- GaP (gallium phosphide), hydrogen–zinc complex (H_i–Zn_Ga), trigonal C_3v center, charge q = 0: HSE06 at r2SCAN's lattice bond length H-P (at the defect, 64-site cell, one k-point) 1.403 Å
- 2H-MoS2 in P63/mmc, P on S's site next to interstitial H, 2H polytype, at the measured lattice, charge 0, C3v symmetry: PBEsol bond length H-P (at the defect) 1.426 Å
- sinoite (disilicon dinitride oxide), hydrogen–phosphorus complex (H_i–P_Si), charge state 0, C1 symmetry: r2SCAN bond length H-P (at the defect) 1.417 Å, net spin moment 0 μB
- InP (indium phosphide), hydrogen at an interstitial site (H_i), trigonal C_3v center, charge q = +1: HSE06 at r2SCAN's lattice (remark: further local modes may be missing) bond length H-P (at the defect, 64-site cell, one k-point) 1.416 Å